DFT results

r²SCAN+rVV10 gives tetragonal TlKBr<sub>2</sub> (P4/mmm, #123) a mean atoms-in-molecules (AIM) basin volume for K of 22.2 Å^3, a mean atoms-in-molecules (AIM) basin volume for Tl of 32.8 Å^3 and a mean atoms-in-molecules (AIM) basin volume for Br of 43.5 Å^3.
r²SCAN+U gives Ag3NpI2Br6 (C2/m) a 4d-projected electron count per Ag site in the occupied bands of 9.8, a centroid of the occupied Ag 4d PDOS (E<sub>F</sub> = 0) of -2.95 eV, a 6d-projected electron count per Np site in the occupied bands of 2.2, a 5f-projected electron count per Np site in the occupied bands of 3.8, a centroid of the occupied Np 5f PDOS (E<sub>F</sub> = 0) of -1.95 eV and a 5p-projected electron count per I site in the occupied bands of 5.3.